Calculated properties

At the HSE06 on r²SCAN geometries level, an H atom (neighbours Ga at 1.65 Å (which has 3 O), In at 2.02 Å (5 O); nearest O at 2.58 and 2.66 Å) at an O vacancy holding one H (charge +1; as H on metal; the missing O was bonded to 2 In and 1 Ga; nearest metals Ga at 1.9 Å, In at 2.0 Å, In at 2.4 Å, Ga at 3.3 Å and Zn at 3.4 Å) in a-InGaZnO4 cooled at a rate of 3 × 10¹² K/s (remark: such values missed their lab check, which had only other elements; a learned potential made the glass) shows a ²H quadrupole coupling constant C_Q of 0.067 MHz and an EFG asymmetry parameter η of 0.35.